When KSrRhH₆(110) [F4̄3m] (film 10.8 angstroms in thickness) is calculated with mBEEF, the calculated smallest direct gap is 3.547 eV.
We ran r2SCAN on the (010) surface of CsRbAuP [Ama2] (19.0 Å film) (remark: doubtful: the gap is so narrow that the bands may be crossed or inverted) and found that its calculated smallest direct gap is 0.021 eV.